Computed values

Compound & System & Method & Remark & Polymorph energy of the bulk from which the slab was cut, measured from the monoclinic (P21/c) bulk [meV per cation] \\
\hline
free-standing (112) slab of tetragonal (P42/nmc) HfO$_2$ with 4 cation layers & 3.6 x 3.6 x 5.2 Å reference cell for hkl, uncovered surfaces & r2SCAN+rVV10 & not checked against measurements & 127.8 \\
a free-standing (111) film of 2 cation layers cut from cubic (Fm-3m) ZrO2 & bare, held to its symmetry & r2SCAN on r2SCAN+rVV10 geometries & not checked against measurements & 167.6 \\
freestanding (001)-oriented Hf$_{0.5}$Zr$_{0.5}$O$_2$ thin film 6 cation layers thick, cut from the ferroelectric orthorhombic Pca2_1 phase & each surface takes up 2 NH$_3$ per 26 Å² cell, polar direction c, Hf and Zr ordered in alternate layers, face polarities refer to the film as cut & r2SCAN+rVV10 & not checked against measurements & 39.3 \\